First-principles data

With r2SCAN-D4/SMD//B3LYP-D4, we obtain for rupture of the Ga-N linkage in the Ga(OH)2(H2O)-NHGa(OH)2(H2O) cluster (a model of GaN) by H2O2 with its O-O bond intact, in water (explicit solvation by 3 further H2O, 1 mol dm⁻³ etchant, mechanism in which the metal first coordinates the new ligand) (remark: this method missed its lab check; the change with temperature is unreliable; the metal has fewer neighbors than in many solids, so may react far more easily than its film; the metal may hold too few waters; ωB97M-V's barriers on metals are below measured ones; forms with a further bridge, which can be much lower, were left out) a log10(k_Eyring/s⁻¹) per bond at 80 °C with 1 mol/L etchant of 1.7.

With PBE0-D3(BJ)/SMD//B3LYP-D4, we obtain for the aqueous cleavage of the In-O bond of InCl2(H2O)-OIn(OH)2(H2O) (a cluster model of In2O3) by HCl (3 further explicit waters, etchant at 1 mol/L, its parts already together, a path on which the metal first binds the new group) (remark: this method missed its lab check; the change with temperature is unreliable; the metal has fewer neighbors than in many solids, so may react far more easily than its film; the metal may hold too few waters; ωB97M-V's barriers on metals are below measured ones; forms with a further bridge, which can be much lower, were left out) a log10 of the per-bond transition state theory rate in s⁻¹ at 80 °C with 1 M preformed etchant complex of 7.9.

Calculations on HF + H3PO4 attack on the B-O bond of the borosilicate glass cluster B(OH)F-OSi(OH)3, aqueous phase (associative mechanism, 3 additional explicit waters, preformed etchant complex at 1 mol/L) with PBE0-D3(BJ)/SMD//B3LYP-D4 (remark: this method missed its lab check; the change with temperature is unreliable; rough, as its top isn't a saddle) yield a log10 of the per-bond transition state theory rate in s⁻¹ at 80 °C with 1 M preformed etchant complex of 5.8 and a log10 of the per-bond transition state theory rate in s⁻¹ at 160 °C with 1 M preformed etchant complex of 5.4.

Calculations on the aqueous cleavage of the Si-Ge bond of SiH-Ge at a corner of a ten-atom cage cut from silicon and capped with H, as on a (111) face, with Si elsewhere (a cluster model of SiGe) by HF (1 M etchant, 3 more waters treated explicitly, associative channel) with LC-ωPBE-D3(BJ)/SMD//B3LYP-D4 (remark: this method missed its lab check; the change with temperature is unreliable; rough, as its top isn't a saddle; ωB97M-V's barriers for Ge and SiGe are far above those from measured etch rates) yield a log10(k_Eyring/s⁻¹) per bond at 80 °C with 1 mol/L etchant of -9.0.

With r2SCAN-D4/SMD//B3LYP-D4, we obtain for the aqueous cleavage of the Si-O bond of SiH2(SiH3)-OH (a cluster model of silicon) by acid hydrolysis with H3O⁺ (1 M etchant, 3 more waters treated explicitly, associative channel) (remark: this method missed its lab check; the change with temperature is unreliable; probably too high, as the hydronium must stay beside the bond) a log10(k_Eyring/s⁻¹) per bond at 80 °C with 1 mol/L etchant of 4.2 and a log10(k_Eyring/s⁻¹) per bond at 160 °C with 1 mol/L etchant of 4.3.

Calculations on the breaking of the Si–F bond in Si(OH)3-F by aqueous OH⁻ (1 M etchant, 4 more waters treated explicitly, associative channel) with PBE0-D3(BJ)/SMD//B3LYP-D4 (remark: this method missed its lab check; the change with temperature is unreliable) yield a log10(k_Eyring/s⁻¹) per bond at 80 °C with 1 mol/L etchant of 5.8.

Calculations on the aqueous cleavage of the Si-O bond of Si(OH)F2-OH by HF with H3PO4 (3 further explicit waters, etchant at 1 mol/L, its parts already together, associative path) with r2SCAN-D4/SMD//B3LYP-D4 (remark: this method missed its lab check; the change with temperature is unreliable) yield a log10 of the per-bond transition state theory rate in s⁻¹ at 80 °C with 1 M preformed etchant complex of 7.5 and a log10 of the per-bond transition state theory rate in s⁻¹ at 160 °C with 1 M preformed etchant complex of 6.6.

With LC-ωPBE-D3(BJ)/SMD//B3LYP-D4, we obtain for the aqueous oxidation of the Si-Ge bond of SiH2-Ge on an edge of a ten-atom cage cut from silicon and capped with H, as on a (100) face, with Si elsewhere (a cluster model of SiGe) by peracetic acid (oxidation by a one-step mechanism, 1 mol dm⁻³ etchant, 3 explicit water molecules added) (remark: this method missed its lab check; the change with temperature is unreliable; a structure keeps a stray imaginary mode; ωB97M-V's barriers for Ge and SiGe are far above those from measured etch rates) a log10(k_Eyring/s⁻¹) per bond at 80 °C with 1 mol/L etchant of -8.9.

With PBE0-D3(BJ)/SMD//B3LYP-D4, we obtain for the hydrolysis of the Si-Si bond in SiH2(SiH3)-SiH3 (a cluster model of silicon) in aqueous solution (model with 6 extra explicit waters, reacting directly in pure water without forming an adduct) (remark: this method missed its lab check; the change with temperature is unreliable) a log10 of the reaction rate per bond in 1/s from the Eyring equation for pure water at 80 °C of -5.4 and a log10 of the reaction rate per bond in 1/s from the Eyring equation for pure water at 160 °C of -3.4.

With ωB97M-V/C-PCM//B3LYP-D4, we obtain for the aqueous cleavage of the In-As bond of In(OH)2(H2O)-AsH2 (a cluster model of InAs) by water (3 further explicit waters, in pure water, hydrolysis) (remark: this method missed its lab check; the change with temperature is unreliable; the metal has fewer neighbors than in many solids, so may react far more easily than its film; the metal may hold too few waters; ωB97M-V's barriers on metals are below measured ones) a log10 of the reaction rate per bond in 1/s from the Eyring equation for pure water at 80 °C of -5.9.

Calculations on H3PO4-mediated Si–N bond hydrolysis in SiF3–N(CH3)2 (SiCN cluster model) in water (1 M etchant, 3 more waters treated explicitly, associative channel) with r2SCAN-D4/SMD//B3LYP-D4 (remark: this method missed its lab check; the change with temperature is unreliable; rough, as its top isn't a saddle; ωB97M-V's Si-N barriers are far below those from measured etch rates) yield a log10(k_Eyring/s⁻¹) per bond at 80 °C with 1 mol/L etchant of 4.2 and a log10(k_Eyring/s⁻¹) per bond at 160 °C with 1 mol/L etchant of 6.0.

Calculations on the aqueous cleavage of the Ge-Si bond of GeH3-SiH3 (a cluster model of SiGe) by F⁻ with NH4⁺ (3 further explicit waters, etchant at 1 mol/L, its parts already together, direct path with no adduct) with PBE0-D3(BJ)/SMD//B3LYP-D4 (remark: this method missed its lab check; the change with temperature is unreliable; rough, as its top isn't a saddle; ωB97M-V's barriers for Ge and SiGe are far above those from measured etch rates) yield a log10 of the per-bond transition state theory rate in s⁻¹ at 80 °C with 1 M preformed etchant complex of -13.2.

With r2SCAN-D4/SMD//B3LYP-D4, we obtain for the cleavage of the Si-H bond in SiH(OH)2-H by aqueous F⁻ (1 M etchant, 3 more waters treated explicitly, associative channel) (remark: this method missed its lab check; the change with temperature is unreliable) a log10(k_Eyring/s⁻¹) per bond at 80 °C with 1 mol/L etchant of 2.7.

With PBE0-D3(BJ)/SMD//B3LYP-D4, we obtain for the splitting of the silicon–chlorine bond of Si(SiH3)3–Cl (a cluster mimicking silicon etched with a halogen) by OH⁻ in water (1 M etchant, 4 more waters treated explicitly, associative channel) (remark: this method missed its lab check; the change with temperature is unreliable; rough, as its top isn't a saddle) a log10(k_Eyring/s⁻¹) per bond at 80 °C with 1 mol/L etchant of 6.4.

With ωB97M-V/C-PCM//B3LYP-D4, we obtain for the aqueous cleavage of the Si-Si bond of SiF3-SiH2PH2 (a cluster model of phosphorus-doped silicon) by F⁻ (1 M etchant, 3 more waters treated explicitly, associative channel) (remark: this method missed its lab check; the change with temperature is unreliable) a log10(k_Eyring/s⁻¹) per bond at 80 °C with 1 mol/L etchant of 2.8.

Calculations on Si-O bond breaking by H3PO4(aq) in SiO2 modeled as a Si(OH)2F-OSiH3 cluster (no extra explicit waters, [etchant] = 1 mol/L, by an associative mechanism) with ωB97M-V/C-PCM//B3LYP-D4 (remark: this method missed its lab check; the change with temperature is unreliable) yield a log10(k_Eyring/s⁻¹) per bond at 80 °C with 1 mol/L etchant of 2.8 and a log10(k_Eyring/s⁻¹) per bond at 160 °C with 1 mol/L etchant of 2.9.

With r2SCAN-D4/SMD//B3LYP-D4, we obtain for Si-H bond scission in SiH(NH2)2-H by OH⁻ in aqueous solution, as a model of hydrogen-rich nitride or polysilazane (1 M etchant, 3 more waters treated explicitly, associative channel) (remark: this method missed its lab check; the change with temperature is unreliable) a log10(k_Eyring/s⁻¹) per bond at 80 °C with 1 mol/L etchant of 3.9.

Calculations on Si nitride Si-N scission by H3PO4 (Si(OH)3-NHSiH3 cluster, aqueous phase) (+1 explicit H2O, [etchant] = 1 M, associative route) with ωB97M-V/C-PCM//B3LYP-D4 (remark: this method missed its lab check; the change with temperature is unreliable; ωB97M-V's Si-N barriers are far below those from measured etch rates) yield a log10(k_Eyring/s⁻¹) per bond at 80 °C with 1 mol/L etchant of 5.6 and a log10(k_Eyring/s⁻¹) per bond at 160 °C with 1 mol/L etchant of 5.0.

Calculations on the aqueous cleavage of the Si-Si bond of SiH(OSiH3)2-SiH3 (a cluster model of silicon's native oxide) by water (helped by NH3) (1 M etchant, 3 more waters treated explicitly, associative channel) with ωB97M-V/C-PCM//B3LYP-D4 (remark: this method missed its lab check; the change with temperature is unreliable) yield a log10(k_Eyring/s⁻¹) per bond at 80 °C with 1 mol/L etchant of 2.8.

Calculations on the aqueous oxidation of the Si-Sb bond of SiH2(OH)-SbH2 (a cluster model of antimony-doped silicon) by H2SO5 (one-step oxidation by 1 molar preassociated etchant with 3 added explicit waters) with r2SCAN-D4/SMD//B3LYP-D4 (remark: this method missed its lab check; the change with temperature is unreliable; a lower path may exist) yield a log10 of the per-bond transition state theory rate in s⁻¹ at 80 °C with 1 M preformed etchant complex of 3.6 and a log10 of the per-bond transition state theory rate in s⁻¹ at 130 °C with 1 M preformed etchant complex of 3.6.

With ωB97M-V/C-PCM//B3LYP-D4, we obtain for Si–O bond cleavage in water of the SiON model cluster Si(NH2)3–OSiH3 by F⁻ accompanied by NH4⁺ (associative mechanism, 3 additional explicit waters, preformed etchant complex at 1 mol/L) (remark: this method missed its lab check; the change with temperature is unreliable; probably overstates the barrier, as another protonated group would leave first) a log10 of the per-bond transition state theory rate in s⁻¹ at 80 °C with 1 M preformed etchant complex of 1.6.

With PBE0-D3(BJ)/SMD//B3LYP-D4, we obtain for the aqueous oxidation of the Si-H bond of Si(CH3)3-H (a cluster model of hydrogen-rich SiC or SiCO) by peracetic acid (oxidation by a one-step mechanism, 1 mol dm⁻³ etchant, 3 explicit water molecules added) (remark: this method missed its lab check; the change with temperature is unreliable; B3LYP-D4 and ωB97M-V disagree, so the saddle may be misplaced) a log10(k_Eyring/s⁻¹) per bond at 80 °C with 1 mol/L etchant of -3.2.

With PBE0-D3(BJ)/SMD//B3LYP-D4, we obtain for HO2⁻ attack on the Ta-N bond of TaO(OH)2-NHTaO(OH)2 in water, with the O-O bond of HO2⁻ kept intact (cluster model of an oxidised Ta nitride surface) (explicit solvation by 3 further H2O, 1 mol dm⁻³ etchant, mechanism in which the metal first coordinates the new ligand) (remark: this method missed its lab check; the change with temperature is unreliable; the metal has fewer neighbors than in many solids, so may react far more easily than its film; the metal may hold too few waters; ωB97M-V's barriers on metals are below measured ones; forms with a further bridge, which can be much lower, were left out) a log10(k_Eyring/s⁻¹) per bond at 80 °C with 1 mol/L etchant of 3.3.

Calculations on the aqueous cleavage of the Si-H bond of Si(SiH3)F2-H (a cluster model of silicon) by water (helped by NH3) (3 further explicit waters, etchant at 1 mol/L, associative path) with DLPNO-CCSD(T)/CBS//B3LYP-D4 plus ωB97M-V/SMD solvation (remark: this method missed its lab check; the change with temperature is unreliable) yield a log10(k_Eyring/s⁻¹) per bond at 80 °C with 1 mol/L etchant of 3.6.